Calculated properties

[DFT-r2SCAN] Cu2CdSiSe2Te2 [C2, monoclinic] (remark: doubtful): direction-averaged optical dielectric constant = 9.678, orientationally averaged refractive index in the long-wavelength limit = 3.111
[r²SCAN+D3(BJ)] ordered Cd0.5Zn0.5S [I-42d, tetragonal]: direction-averaged optical dielectric constant = 5.494, orientationally averaged refractive index in the long-wavelength limit = 2.344
[DFT-PBEsol] Ga2Te2Se [I41md] (remark: doubtful): direction-averaged optical dielectric constant = 7.663, orientationally averaged refractive index in the long-wavelength limit = 2.768
[DFT (LDA)] CsRbTlInO4 [P2/m, monoclinic]: direction-averaged optical dielectric constant = 4.883, orientationally averaged refractive index in the long-wavelength limit = 2.210
[DFT-PBEsol] MgHf2O5 [Cmcm, orthorhombic]: direction-averaged optical dielectric constant = 3.832, orientationally averaged refractive index in the long-wavelength limit = 1.958
[DFT-PBEsol] SrAg2S2 [P-3m1, trigonal] (remark: doubtful): direction-averaged optical dielectric constant = 7.790, directionally averaged lattice thermal conductivity κ_L at 300 K = 0.852 W m-1 K-1, phonon thermal conductivity perpendicular to the c-axis at 300 K = 0.900 W m-1 K-1, lattice thermal conductivity κ_L along c at 300 K = 0.756 W m-1 K-1, average lattice thermal conductivity of the isotopically pure crystal at 300 K = 0.854 W m-1 K-1, orientationally averaged refractive index in the long-wavelength limit = 2.791
[r²SCAN+D3(BJ)-ATM] Na2SnCl4F2 [C2/m, monoclinic]: direction-averaged optical dielectric constant = 2.634, orientationally averaged refractive index in the long-wavelength limit = 1.623
[DFT-PBEsol] Cu3VS3Te [R3m, rhombohedral] (remark: doubtful): direction-averaged optical dielectric constant = 8.889, orientationally averaged refractive index in the long-wavelength limit = 2.981
[DFT-PBEsol] ZnYGaSe2STe [P1, triclinic] (remark: doubtful): direction-averaged optical dielectric constant = 8.183, orientationally averaged refractive index in the long-wavelength limit = 2.861
[r²SCAN+D3(BJ)] In3AuO6 [P-1, triclinic]: direction-averaged optical dielectric constant = 5.437, orientationally averaged refractive index in the long-wavelength limit = 2.332
[DFT-PBEsol] Ca4Sn2Se5S [C2] (remark: doubtful): direction-averaged optical dielectric constant = 10.44, orientationally averaged refractive index in the long-wavelength limit = 3.231
[DFT (LDA)] NaLiCdO2 [P3m1, trigonal] (remark: doubtful): direction-averaged optical dielectric constant = 4.625, orientationally averaged refractive index in the long-wavelength limit = 2.151